{"formula": "Ti2PdCoZn2In2", "sg": "P-4m2", "xc": "r2SCAN+rVV10", "formation energy per atom [eV atom⁻¹]": -0.26}
{"formula": "chalcopyrite-type CuPN2", "case": "(110) in-plane biaxial strain of -2.4%", "xc": "r2SCAN", "lowest q = 0 optical phonon frequency ν_opt (minus sign if imaginary) [1/cm]": 106.9, "ε_∞ (isotropic average)": 6.051, "n_avg (long-wavelength limit, mean over directions)": 2.460}
{"formula": "InGaSSe", "sg": "Pmn21", "xc": "PBEsol", "electron band mass [mₑ]": 0.23}
{"formula": "BaMgPH", "sg": "P63mc", "case": "(0001) in-plane biaxial strain of -3%", "xc": "WC", "volume [Å³/atom]": 21.8}
{"formula": "MgCdZn3S5", "sg": "R3m", "xc": "r2SCAN+D3(BJ)", "ε_∞ (isotropic average)": 5.073, "n_avg (long-wavelength limit, mean over directions)": 2.252, "refractive index difference n_e − n_o": -0.009}
{"formula": "HfTi3C4", "sg": "Cmmm", "case": "with the lattice vectors of NbTi3C4", "xc": "LDA+SOC", "average DOS within approximately ±0.2 eV of the Fermi level [states/eV per atom]": 0.148}
{"formula": "Fe4Sn3", "sg": "I4/mmm", "xc": "BLYP", "total magnetic moment per atom [μ_B/atom]": 1.34}
{"formula": "Co2GaGe", "sg": "Fm-3m", "xc": "HSE06", "volume [Å³/atom]": 11.9}